DFT results

monoclinic Ni₇Fe₁₀O₂₄ (space group C2/m) | r2SCAN | formation energy -1.47 eV per atom
cubic HfFeRh₂ (space group Fm3̄m) | r2SCAN (remark: the magnetic order is undecided) | largest atomic moment 3.39 μB | magnetisation 0.76 T | size of the spin polarisation at Fermi level 71 % | lead of parallel spins over the best other order 2 meV per magnetic atom